Compound  Symmetry  Method  Remark  Formation energy per atom [eV per atom]
W2Mo4C5Si  P3m1  OFR2  doubtful: it includes the strain energy of another functional's geometry  -0.18
CaTlO₆Br  No. 149  DFT-r2SCAN  -  -0.68
ordered Mg₀.₂Cd₀.₄Hg₀.₄Te  No. 160  r²SCAN+SOC  -  -0.52
CaLa2SnO6  R3  DFT-r2SCAN  -  -3.09